DFT results

Within PBEsol, COTh2 [R-3m] is found to have a PBEsol orientation-averaged coefficient of linear thermal expansion α at 300 K in the full quasiharmonic approximation of 7.3 ×10⁻⁶ K⁻¹, a magnitude ratio of negative to positive mode contributions to the CTE at 300 K (PBEsol) of 0.0 % and a PBEsol thermal pressure slope ΔP_th/ΔT in the range 300–1000 K of 3.85 MPa/K.